Computed values

Task: estimate the the study of adsorption in HSE06+D4 (starting from r²SCAN's structures) result for the (111) surface of NbWB in Cmcm.
Answer: adsorption energy of H by HSE06+D4 -1.28 eV

Q: What does the study of adsorption in HSE06+D4 (starting from r²SCAN's structures) give for a (121) slab of Hf-Pt compound HfPt4 in No. 87?
A: The adsorption energy of H by HSE06+D4 is -0.79 eV, the adsorption energy of S by HSE06+D4 is -2.15 eV and the adsorption energy of H less that of S by HSE06+D4 is 1.37 eV.

Task: estimate the the study of adsorption in HSE06+D4 (starting from r²SCAN's structures) result for a (100) slab of zirconium chromium antimonide (Zr5CrSb2) in No. 140.
Answer: adsorption energy of H by HSE06+D4 -1.28 eV

Q: What does the study of adsorption in HSE06+D4 (starting from r²SCAN's structures) give for a (110) slab of cesium gold silicide (CsAu3Si2) in No. 59?
A: The adsorption energy of H by HSE06+D4 is -0.45 eV.

Q: What does the study of adsorption in HSE06+D4 (starting from r²SCAN+rVV10's structures) give for TlNbOBr4(100) in No. 5?
A: The adsorption energy of H by HSE06+D4 is 0.33 eV.

Task: estimate the the study of adsorption in HSE06+D4 (starting from r²SCAN's structures) result for the (10-14) surface of CaCdO2 in R-3m (remark: at this coverage).
Answer: adsorption energy of H by HSE06+D4 0.46 eV

Q: What does the study of adsorption in HSE06+D4 (starting from r²SCAN's structures) give for the (01-12) surface of TlAgO2 in R-3m (remark: at this coverage)?
A: The adsorption energy of H by HSE06+D4 is -1.212 eV.

Task: estimate the the study of adsorption in HSE06+D4 (starting from r²SCAN+rVV10's structures) result for a (110) slab of Ba-Cu-Al compound BaCu2Al3 in No. 63.
Answer: adsorption energy of H by HSE06+D4 -0.54 eV

Task: estimate the the study of adsorption in HSE06+D4 (starting from r²SCAN's structures) result for the (201) surface of Nb4O5 in P42/nmc.
Answer: adsorption energy of H by HSE06+D4 -1.02 eV

Task: estimate the the study of adsorption in HSE06+D4 (starting from r²SCAN's structures) result for a (112) slab of lanthanum nickel copper germanide (La2Ni4CuGe3) in No. 115.
Answer: adsorption energy of H by HSE06+D4 -0.76 eV, adsorption energy of CO by HSE06+D4 -1.80 eV and adsorption energy of H less that of CO by HSE06+D4 1.04 eV

Task: estimate the the study of adsorption in HSE06+D4 (starting from r²SCAN's structures) result for a (11-20) slab of barium iridium oxide (Ba4IrO6) in No. 167.
Answer: adsorption energy of H by HSE06+D4 -1.16 eV

Q: What does the study of adsorption in HSE06+D4 (starting from r²SCAN's structures) give for a (0001) slab of lanthanum tungsten oxide (La6WO12) in No. 148?
A: The adsorption energy of H by HSE06+D4 is 0.294 eV.

Q: What does the study of adsorption in HSE06+D4 (starting from r²SCAN's structures) give for a (001) slab of Ru-Pd-Al compound Ru3PdAl4 in No. 47?
A: The adsorption energy of H by HSE06+D4 is -1.01 eV, the adsorption energy of CO by HSE06+D4 is -2.61 eV and the adsorption energy of H less that of CO by HSE06+D4 is 1.60 eV.

Task: estimate the the study of adsorption in HSE06+D4 (starting from r²SCAN+rVV10's structures) result for a (0001) slab of lead bismuth telluride (Pb3Bi2Te6) in No. 166.
Answer: adsorption energy of H by HSE06+D4 1.21 eV

Task: estimate the the study of adsorption in HSE06+D4 (starting from r²SCAN's structures) result for a (101) slab of barium zinc germanide (Ba2Zn3Ge5) in No. 72.
Answer: adsorption energy of H by HSE06+D4 -0.24 eV

Task: estimate the the study of adsorption in HSE06+D4 (starting from r²SCAN's structures) result for a (001) slab of Nb-Ru-Al compound NbRu6Al5 in No. 71.
Answer: adsorption energy of H by HSE06+D4 -1.01 eV, adsorption energy of CO by HSE06+D4 -2.44 eV and adsorption energy of H less that of CO by HSE06+D4 1.42 eV

Q: What does the study of adsorption in HSE06+D4 (starting from r²SCAN's structures) give for the (131) surface of Zr5TiN6 in C2/m?
A: The adsorption energy of H by HSE06+D4 is -0.32 eV, the adsorption energy of S by HSE06+D4 is -1.93 eV and the adsorption energy of H less that of S by HSE06+D4 is 1.61 eV.

Q: What does the study of adsorption in HSE06+D4 (starting from r²SCAN's structures) give for the (100) surface of ThAs in Fm-3m?
A: The adsorption energy of H by HSE06+D4 is 0.16 eV, the adsorption energy of N by HSE06+D4 is -0.40 eV and the adsorption energy of H less that of N by HSE06+D4 is 0.56 eV.

Q: What does the study of adsorption in HSE06+D4 (starting from r²SCAN's structures) give for the (11-21) surface of NbCrSi in P-62m?
A: The adsorption energy of H by HSE06+D4 is -0.91 eV, the adsorption energy of S by HSE06+D4 is -2.63 eV and the adsorption energy of H less that of S by HSE06+D4 is 1.73 eV.

Task: estimate the the study of adsorption in HSE06+D4 (starting from r²SCAN's structures) result for a (10-10) slab of dysprosium aluminum carbide (DyAl3C3) in No. 194 (remark: at this coverage).
Answer: adsorption energy of H by HSE06+D4 -0.61 eV

Task: estimate the the study of adsorption in HSE06+D4 (starting from r²SCAN+rVV10's structures) result for stannous thiocyanate(100) in No. 2.
Answer: adsorption energy of H by HSE06+D4 1.11 eV

Task: estimate the the study of adsorption in HSE06+D4 (starting from r²SCAN's structures) result for the (10-17) surface of Hf4BN2 in R-3m.
Answer: adsorption energy of H by HSE06+D4 -1.73 eV

Task: estimate the the study of adsorption in HSE06+D4 (starting from r²SCAN's structures) result for a (130) slab of niobium gallium carbide (Nb4GaC2) in No. 63.
Answer: adsorption energy of H by HSE06+D4 -1.53 eV, adsorption energy of Cl by HSE06+D4 -2.92 eV and adsorption energy of H less that of Cl by HSE06+D4 1.39 eV

Task: estimate the the study of adsorption in HSE06+D4 (starting from r²SCAN's structures) result for a (010) slab of molybdenum boride (Mo3B) in No. 63.
Answer: adsorption energy of H by HSE06+D4 -1.44 eV